DFT results

Crystal, Symmetry, Method, Volume [Å³/atom]
Ga3Al3TeSe2S3, P31m, PET-OMat-S+D3(BJ) (machine-learned potential), 23.7
Ag2AuSbTe4, I-42m, HISS, 32.5
Sr2AuO4, I4/mmm, MACE-MPA-0 (machine-learned potential), 15.3
La4NiGa3, Pmm2, HSE06, 26.7